Simulation summary

Within r2SCAN+rVV10, ordered MgS₀.₆Se₀.₄ (Cm) (-2.4% biaxial strain in the (001) plane) is found to have a calculated band-gap energy of 3.42 eV.
Within DFT-HSE06, SrPdH6 (R-3m) is found to have a calculated minimum direct energy gap of 3.478 eV.
Within PET-OMAD-S (machine-learned potential), Sc₂Al (I4/mmm) is found to have a heat of formation of -0.29 eV per atom.
Within DFT-HSE06, Cs4Na2Li2TeSe3 (Fmm2) is found to have a lowest optical-branch frequency at the BZ center (negative for an imaginary mode) of 32.07 cm-1.
AlGa3Te4 (Pm-3m) was studied in DFT (LDA), where its heat of formation equals -0.26 eV per atom.
Within DFT-PBEsol, HfMoN₂ (Pnnm) is found to have a cell volume per atom of 10.7 Å^3/atom.
Within vdW-DF2, CdMg2Se3 (Immm) is found to have a cell volume per atom of 23.7 Å^3/atom.
hexagonal Ga2S3 (P61) (+1% biaxial strain in the (0001) plane) was studied in DFT-r2SCAN (remark: doubtful: two programs disagree under PBEsol), where its average nearest-neighbor distance ⟨dNN⟩ equals 2.250 angstrom and its shortest Ga nearest-neighbour distance equals 2.206 angstrom.
ZnO (P63/m) was studied in DFT-PBEsol, where its heat of formation equals -1.38 eV per atom. As measured, ZnO (wurtzite, P63mc) has a formation enthalpy of -350 kJ/mol (300 K).
Within DFT-HSE06, ordered Al₀.₅In₀.₅O (I4mm) (+2% uniaxial strain along [110]) is found to have a calculated band-gap energy of 3.24 eV.
ordered Sr₀.₇₅Ca₀.₂₅Sb₂ (Cm) was studied in DFT-HSE06, where its cell volume per atom equals 31.5 Å^3/atom.
CsFeF₆ (R3̄m) (on the lattice of FrFeF6) was studied in B3LYP, where its calculated band-gap energy equals 4.14 eV.
Within PET-OMAD-S (machine-learned potential), InAl₅N₄As₂ (R3) (+0.8% biaxial strain in the (0001) plane) is found to have an E(ε) − E(0) of 1.358 meV per atom and an average in-plane stress (σxx + σyy)/2 (tensile > 0) of 1.711 GPa.
Within DFT-HSE06, B₂PSb (R3m) (+0.5% uniaxial strain along [0001]) is found to have a calculated band-gap energy of 0.87 eV.
Within DFT-HSE06, In₂B₅N₆P (R3m) is found to have a heat of formation of -0.02 eV per atom.
Within DFT-r2SCAN, trigonal LiNbO₃ (+2.4% shear strain between [0001] and [1-100]) is found to have an E(ε) − E(0) of 1.116 meV per atom and a shear stress τ of 1.411 GPa.
Within DFT-r2SCAN, CaAgSn₃ (I4mm) (on the lattice of BaAgSn3) (remark: without LO-TO splitting) is found to have an ω_max(Γ) of 163 cm-1.
Within DFT-r2SCAN, Ta2VMo3 (P4/mmm) (on the lattice of Ta2NbMo3) is found to have a near-Fermi-level density of states (DOS, window half-width ≈ 0.2 eV) of 0.800 states/eV per atom, a Drude ħω_p (rms average over x, y and z) of 7.231 eV, an intraband plasma frequency ωp (E ∥ ab) of 7.450 eV, a c-axis unscreened plasma energy of 6.771 eV, a mean ρ0 × λ over crystal directions of 7.223 10⁻¹⁶ Ω m² and a (ρλ)_ab of 6.839 10⁻¹⁶ Ω m².
Within PET-OMat-S (machine-learned potential), KAuC₂ (P4₂/mmc) (-2.4% biaxial strain in the (001) plane) is found to have an E(ε) − E(0) of 19.53 meV per atom and an average in-plane stress (σxx + σyy)/2 (tensile > 0) of -5.223 GPa.
CdSn₂As₂ (R3̄m) was studied in r2SCAN+rVV10, where its lattice parameter along the a axis equals 4.044 angstrom, its lattice parameter c equals 25.66 angstrom, its density equals 6.851 g/cm^3 and its average nearest-neighbor distance ⟨dNN⟩ equals 2.780 angstrom.
ordered ScAs₀.₂₅Sb₀.₇₅ (Cmmm) was studied in MACE-MPA-0 (machine-learned potential), where its cell volume per atom equals 24.3 Å^3/atom.
Within DD-r2SCANH, In2SeS (Cm) (-1% uniaxial strain along [010]) is found to have a calculated minimum direct energy gap of 2.291 eV.
MgZrRuAu (P4mm) was studied in DFT (LDA), where its heat of formation equals -0.50 eV per atom.
wurtzite BeSe (P6₃mc) (-1.5% biaxial strain in the (11-20) plane) was studied in mBEEF, where its calculated minimum direct energy gap equals 4.635 eV. In the lab, unstrained BeSe (zincblende, F-43m) shows a smallest direct gap of 5.5 eV (direct gap at zone centre).